Calculated properties

According to HSE06 + Boltzmann transport with a constant mean free path, HfAu3 in Pmmn (r2SCAN structure, axes a < c < b) (remark: the same calculation in r2SCAN missed its lab check; a component's sign depends on the scattering that is assumed; so anisotropic that a polycrystal's value can lie far from the mean) has an ordinary R_H at 295 K (H ∥ a, low-field limit, negative if electron-like) of -1.42 ×10⁻¹⁰ m³/C, an ordinary Hall coefficient for B ∥ b and ω_cτ ≪ 1 at 295 K (R_H < 0 for electrons) of 0.362 ×10⁻¹⁰ m³/C, a normal Hall coefficient at 295 K in a weak magnetic field parallel to c (negative for n-type conduction) of 0.869 ×10⁻¹⁰ m³/C and an orientationally averaged weak-field ordinary Hall coefficient at 295 K of -0.064 ×10⁻¹⁰ m³/C.
At the r²SCAN+SOC + Boltzmann transport with a constant mean free path level, monoclinic WP₂ (r²SCAN geometry, b < c < a setting) (remark: the same calculation in r2SCAN missed its lab check; a component's sign depends on the scattering that is assumed; so anisotropic that a polycrystal's value can lie far from the mean) shows an orientationally averaged weak-field ordinary Hall coefficient at 295 K of -4.52 ×10⁻¹⁰ m³/C.
At the HSE06 + Boltzmann transport with a constant relaxation time level, eta-phase (Nb₃Ni₂Si) (DFT-r2SCAN optimised crystal structure) (remark: the same calculation in r2SCAN missed its lab check on Hall coefficients for a constant mean free path; may not be converged) shows an ordinary low-field Hall coefficient R_H at 295 K (negative for electrons) of 1.99 ×10⁻¹⁰ m³/C.
At the r²SCAN+SOC + Boltzmann transport with a constant relaxation time level, LaPt₂B₂C in I4/mmm (DFT-r2SCAN optimised crystal structure) (remark: the same calculation in r2SCAN missed its lab check on Hall coefficients for a constant mean free path) shows an ordinary R_H at 295 K (H ∥ a, low-field limit, negative if electron-like) of 0.188 ×10⁻¹⁰ m³/C, a normal Hall coefficient at 295 K in a weak magnetic field parallel to c (negative for n-type conduction) of -1.56 ×10⁻¹⁰ m³/C and an orientationally averaged weak-field ordinary Hall coefficient at 295 K of -0.395 ×10⁻¹⁰ m³/C.
At the r²SCAN + Boltzmann transport with a constant mean free path level, intermetallic Li₂Ga in Cmcm (r2SCAN-optimized geometry with lattice parameters c < a < b) (remark: this method missed its lab check; a component's sign depends on the scattering that is assumed) shows an ordinary R_H at 295 K (H ∥ a, low-field limit, negative if electron-like) of 3.14 ×10⁻¹⁰ m³/C, an ordinary Hall coefficient for B ∥ b and ω_cτ ≪ 1 at 295 K (R_H < 0 for electrons) of 1.26 ×10⁻¹⁰ m³/C, a normal Hall coefficient at 295 K in a weak magnetic field parallel to c (negative for n-type conduction) of -0.288 ×10⁻¹⁰ m³/C and an orientationally averaged weak-field ordinary Hall coefficient at 295 K of 1.37 ×10⁻¹⁰ m³/C.
According to HSE06 + Boltzmann transport with a constant relaxation time, tantalum nickel phosphide (TaNiP) in Pnma (r2SCAN-relaxed structure, b < a < c) (remark: the same calculation in r2SCAN missed its lab check on Hall coefficients for a constant mean free path) has an ordinary R_H at 295 K (H ∥ a, low-field limit, negative if electron-like) of 9.11 ×10⁻¹⁰ m³/C, an ordinary Hall coefficient for B ∥ b and ω_cτ ≪ 1 at 295 K (R_H < 0 for electrons) of 37.3 ×10⁻¹⁰ m³/C, a normal Hall coefficient at 295 K in a weak magnetic field parallel to c (negative for n-type conduction) of -25.1 ×10⁻¹⁰ m³/C and an orientationally averaged weak-field ordinary Hall coefficient at 295 K of 7.09 ×10⁻¹⁰ m³/C.
At the HSE06 + Boltzmann transport with a constant relaxation time level, intermetallic Zr₆CuBi₂ in P6̄2m (DFT-r2SCAN optimised crystal structure) (remark: the same calculation in r2SCAN missed its lab check on Hall coefficients for a constant mean free path; so anisotropic that a polycrystal's value can lie far from the mean) shows an ordinary R_H at 295 K (H ∥ a, low-field limit, negative if electron-like) of 0.786 ×10⁻¹⁰ m³/C, a normal Hall coefficient at 295 K in a weak magnetic field parallel to c (negative for n-type conduction) of 29.4 ×10⁻¹⁰ m³/C and an orientationally averaged weak-field ordinary Hall coefficient at 295 K of 10.3 ×10⁻¹⁰ m³/C.
At the PBEsol + Boltzmann transport with a constant relaxation time level, intermetallic Ca₅Ag₃ in I4/mcm (DFT-r2SCAN optimised crystal structure) (remark: the same calculation in r2SCAN missed its lab check on Hall coefficients for a constant mean free path) shows an ordinary R_H at 295 K (H ∥ a, low-field limit, negative if electron-like) of -8.79 ×10⁻¹⁰ m³/C, a normal Hall coefficient at 295 K in a weak magnetic field parallel to c (negative for n-type conduction) of -4.69 ×10⁻¹⁰ m³/C and an orientationally averaged weak-field ordinary Hall coefficient at 295 K of -7.43 ×10⁻¹⁰ m³/C.
At the HSE06 + Boltzmann transport with a constant mean free path level, titanium boride (TiB) in Pnma (r²SCAN geometry, b < c < a setting) (remark: the same calculation in r2SCAN missed its lab check; so anisotropic that a polycrystal's value can lie far from the mean) shows an ordinary R_H at 295 K (H ∥ a, low-field limit, negative if electron-like) of 0.197 ×10⁻¹⁰ m³/C, an ordinary Hall coefficient for B ∥ b and ω_cτ ≪ 1 at 295 K (R_H < 0 for electrons) of 1.76 ×10⁻¹⁰ m³/C, a normal Hall coefficient at 295 K in a weak magnetic field parallel to c (negative for n-type conduction) of 0.379 ×10⁻¹⁰ m³/C and an orientationally averaged weak-field ordinary Hall coefficient at 295 K of 0.779 ×10⁻¹⁰ m³/C.
At the r²SCAN+SOC + Boltzmann transport with a constant mean free path level, L12 YPd₃ in Pm3̄m (DFT-r2SCAN optimised crystal structure) (remark: the same calculation in r2SCAN missed its lab check) shows an ordinary low-field Hall coefficient R_H at 295 K (negative for electrons) of 1.43 ×10⁻¹⁰ m³/C.
At the r²SCAN+SOC + Boltzmann transport with a constant mean free path level, cubic Laves phase NaAu₂ (DFT-r2SCAN optimised crystal structure) (remark: the same calculation in r2SCAN missed its lab check) shows an ordinary low-field Hall coefficient R_H at 295 K (negative for electrons) of -1.66 ×10⁻¹⁰ m³/C.
At the PBEsol + Boltzmann transport with a constant mean free path level, calcium palladium oxide (CaPd₃O₄) in Pm3̄n (DFT-r2SCAN optimised crystal structure) (remark: the same calculation in r2SCAN missed its lab check; it has a gap, or nearly one, in some functional, so may be no metal) shows an ordinary low-field Hall coefficient R_H at 295 K (negative for electrons) of -11.2 ×10⁻¹⁰ m³/C.